Calculated properties

We ran r2SCAN on Sc5MgIn6 (Immm) and found that its heat of formation is -0.49 eV per atom.
We ran r²SCAN+rVV10 on monoclinic Rb6Au3IBr2 (C2/m) and found that its theoretical energy gap is 3.19 eV.
When cubic Ni4PdIn (F-43m) is calculated with r2SCAN, the 5p orbital population per In atom (occupied states) is 2.5 and the barycentre of the filled part of the In 5p band referenced to the Fermi energy is -4.07 eV.
We ran r2SCAN on monoclinic LaNiC2 (Cc) and found that its Fermi-level density of states is 0.41 per eV per atom.
When tetragonal Sr2LaZn (P4mm) is calculated with r2SCAN, the Re ε_r at 633 nm wavelength is -7.5 and the ε″(633 nm) is 12.
When monoclinic CsRbNaF3 (P2_1/m) is calculated with r2SCAN, the E_g (r2SCAN, no SOC) is 6.34 eV.
When rhombohedral MgZrO3 (R3c) is calculated with HSE06, the theoretical energy gap is 6.46 eV.
We ran r2SCAN on tetragonal Ti8CN4 (P-4m2) and found that its worst-axis resistivity scaling figure of merit ρ_0 × λ is 18.8 ×10⁻¹⁶ Ω m².
We ran r²SCAN + SOC on monoclinic KS2O3 (Cc) and found that its spin splitting of the valence band is 4 meV and its CB spin splitting is 3 meV.
When cubic ScIrGa3 (Pm-3m) is calculated with r2SCAN, the λ at the reflectance dip is 410 nm and the reflectivity at the dip is 44 %.
When monoclinic C10H10CoN4O4 (P2_1/c) is calculated with r²SCAN+rVV10, the theoretical smallest direct gap is 1.73 eV.
We ran r²SCAN+rVV10 on monoclinic ThPo2Cl2 (C2/m) and found that its thorium electric field gradient (V_zz) is -8.06 ×10²¹ V/m², its Th quadrupolar asymmetry parameter η_Q is 0.33, its modulus of the thorium nuclear quadrupole coupling e²Qq/h is 606 MHz, its highest-frequency Th NQR line is 178 MHz, its chlorine electric field gradient (V_zz) is 4.65 ×10²¹ V/m² and its Cl quadrupolar asymmetry parameter η_Q is 0.70.
When trigonal CsSrYCl6 (P312) is calculated with r²SCAN+rVV10 shifted to the HSE06 gap, the RI at 589 nm (polarization ⊥ c) is 1.61 and the c-axis refractive index at 589 nm is 1.60.
We ran r²SCAN+U+rVV10 on trigonal RbCoSbCl6 (P312) and found that its heat of formation is -1.27 eV per atom.
We ran r2SCAN on monoclinic Ag3NpSe4 (C2/m) and found that its density of states at the Fermi level with spin-orbit coupling is 0.34 per eV per atom.
We ran r2SCAN on Y2Pd2Ge (C2/c) and found that its worst-axis resistivity scaling figure of merit ρ_0 × λ is 55.4 ×10⁻¹⁶ Ω m².